Calculations on NbO5Sb [C2/c] (temperature: 300, mass of: Nb, mass: 180.9) with Boltzmann equation in PET-MAD, on a structure that the potential relaxed and DFT didn't, with Nb's mass set to 180.9 yield a mean relative phonon linewidth at room temperature (BTE, machine-learning potential, one element's mass changed) of 11.6 %.